α-cristobalite-type SiO₂(101) with a surface fluorine concentration of 4.9 × 10¹⁸ atoms m⁻², C atom (bonded to 3 H and N; one of 8 alike) of intact adsorbed Sn(NMe2)4, coverage 0.61 per nm² | r²SCAN ΔSCF on r²SCAN+rVV10 geometries (remark: its lab check passed, but had no case like this) | core-level C 1s binding energy (from the vacuum level of the adsorbate-free surface, calibrated to one measured line) 291.78 eV
Fe at the Σ5 (210)[001] symmetric tilt grain boundary in fcc Cu, one solute atom per 0.86 nm² | RPBE (remark: only its sign in r2SCAN was checked against measurements) | Rice-Wang change in the work of separation per solute atom (negative if embrittling) (solute left where the cleavage finds it) 0.34 eV
hydroxylated monoclinic HfO2(-111), with 2.3 terminal OH, 2.3 bridging OH and 2.3 H2O per nm², C atom (in C4F5; bonded to 2 C and F; C-C 1.35 to 1.43 Å, C-F 1.37 Å) of reacted hexafluorobutadiene (split into F (on Hf) and C4F5 (on O)), coverage 0.76 per nm² | PBEsol ΔSCF on r²SCAN+rVV10 geometries (remark: not checked against measurements; other products may be lower) | core-level C 1s binding-energy shift (relative to C bonded to 2 C and F in gaseous C4F6) -2.71 eV
molybdenite (MoS₂) (P6₃/mmc, no. 194), Au at the Mo position | hybrid DFT (HSE06) (remark: spin-orbit coupling matters here, and is left out; less sure for a partly filled d or f shell) | transition level below conduction band (0/-1) 0.65 eV
a-InGaZnO (In:Ga:Zn = 2:1:2), Zn atom (neighbours O at 1.85, 1.92 and 1.96 Å; nearest metal Zn at 2.73 Å; 2.33 Å from the defect) at an O vacancy holding one H (charge 0; as H on metal; the missing O was bonded to 1 In and 3 Zn; nearest metals Zn at 1.8 Å, Zn at 2.3 Å, Zn at 2.3 Å, In at 3.1 Å and Zn at 3.6 Å) | DFT (r2SCAN) (remark: not checked against measurements; a learned potential made the glass; the isotropic part lacks core polarization; this form is never the stable one in HSE06) | isotropic ⁶⁷Zn hyperfine coupling 36.1 MHz | principal ⁶⁷Zn hyperfine value (smallest in size) 29.9 MHz | principal ⁶⁷Zn hyperfine value (middle in size) 34.0 MHz | principal ⁶⁷Zn hyperfine value (largest in size) 44.4 MHz
CaO (Fm3̄m, no. 225), mode I cleavage on (110), cut between atomic planes 1.69 Å apart, with Ca and O outermost on both sides | DFT (r2SCAN) | traction (at a rigid opening of 1.4 Å) 14.3 GPa | traction (at a rigid opening of 1.9 Å) 8.65 GPa | traction (at a rigid opening of 2.6 Å) 3.84 GPa | traction (at a rigid opening of 3.6 Å) 1.11 GPa
unfunctionalized MgO(100), ordered monolayer of the alcohol C8H18O (R-OH → RO* + H*, R = octyl, H* on a surface anion) | BEEF-vdW on rev-vdW-DF2 geometries (remark: this kind of calculation missed its lab check; at one density or more, protons moved, so the layer isn't quite the equation's product) | packing density with the lowest energy per molecule (out of 3.25, 3.79 and 4.55) 4.55 molecules/nm²
(0001) surface of β-Si₃N₄ terminated by NH₂ (6.0 nm⁻²) and NH (6.0 nm⁻²), etch step (*N)2(*NH)SiF + HF(g) → (*N)2SiF2···*NH2 (HF adding across the Si-N back bond (to *NH); biaxially strained by -2%), 1.44 nm² cell | transition-state theory on HSE06-D3(BJ)//r²SCAN+rVV10 (remark: r2SCAN+rVV10 missed its lab check on barriers; a lower path may exist) | log10 of the rate constant of crossing the barrier in s⁻¹ (from the adsorbed state, 25 °C) -14.8 | log10 of the rate constant of crossing the barrier in s⁻¹ (from the adsorbed state, 250 °C) -3.0 | log10 of the rate constant of crossing the barrier in s⁻¹ (from the adsorbed state, 600 °C) 3.3
reaction 40/13 ZrAl3(s) + Zr(N(CH3)2)4(g) → 17/13 Al4C3(s) + 4 AlN(s) + 53/13 ZrC(s) + 12 H2(g) | r²SCAN+rVV10//rev-vdW-DF2 (remark: this method missed its lab check, putting depositions too far uphill) | electronic reaction energy -10.88 eV | reaction free energy with each gas at 1 bar (200 °C) -18.72 eV | reaction free energy with each gas at 1 bar (300 °C) -19.79 eV | reaction free energy with each gas at 1 bar (400 °C) -20.89 eV
reaction Hf(CH3)(Cp)* → Hf(Cp)* + CH3* on Hf/N-terminated HfN(100) | harmonic transition-state theory on optB88-vdW//rev-vdW-DF2 (remark: the same calculation in rev-vdW-DF2 missed its lab check on barriers) | log10 of the forward rate constant in s⁻¹ (200 °C) -0.3 | log10 of the forward rate constant in s⁻¹ (300 °C) 2.0 | log10 of the forward rate constant in s⁻¹ (400 °C) 3.6 | log10 of the backward rate constant in s⁻¹ (300 °C, per site at unit coverages) 7.5
ZrO₂ in the tetragonal P42/nmc phase with 12.5% lanthanum and 6.25% molybdenum substitution on the cation sublattice, stress-free, one quasi-random Zr26La4Mo2O64 cell | DFT (LDA) (remark: not checked against measurements; the tetragonal cell is distorted, and is tetragonal only on average) | mean optical permittivity 5.67
single Al atom adsorbed on the Mo(110) surface at a biaxial tensile strain of 3% | transition-state theory on r²SCAN+rVV10 (remark: not checked against measurements) | rate per path of hopping in the easiest direction (25 °C) 15000 s⁻¹ | rate per path of hopping in the easiest direction (100 °C) 760000 s⁻¹ | rate per path of hopping in the easiest direction (250 °C) 6.5e+07 s⁻¹ | rate per path of hopping in the easiest direction (400 °C) 7.6e+08 s⁻¹